r2SCAN gives the hcp-Hf (31-43) twin GB (remark: may depend on the cell's size) a nearest-neighbor Hf-Hf distance (shortest) of 2.87 Å.

r2SCAN predicts that the (221) twin boundary in the monoclinic phase of HfO₂ has a nearest-neighbor Hf-Hf distance of 3.02 Å, a closest Hf-O distance of 1.93 Å and a nearest-neighbor O-O distance of 2.43 Å.